Calculated properties

Within r²SCAN, tetragonal LaCu$_{2}$Ge$_{2}$ (P4/nmm) is found to have a per-atom electron population of the occupied Ge(4s) states of 1.5, a band center ε_4s − E$_{F}$ of occupied Ge states of -8.59 eV, a per-atom electron population of the occupied Ge(4p) states of 3.1 and a band center ε_4p − E$_{F}$ of occupied Ge states of -2.97 eV.